{"formula": "NbP₄", "sg": "No. 15", "xc": "PET-MAD-S 1.6 (machine-learned potential)", "K0 [GPa]": 122}
{"formula": "GaIn₂Au₃O₆", "sg": "No. 12", "xc": "SevenNet-l3i5 (machine-learned potential)", "K0 [GPa]": 129}
{"formula": "Y₂Si₃N₆", "sg": "No. 12", "xc": "DFT-PBEsol", "K0 [GPa]": 145}
{"formula": "LaCu2Pt3", "sg": "Cmmm", "xc": "MACE-MPA-0 (machine-learned potential)", "K0 [GPa]": 146}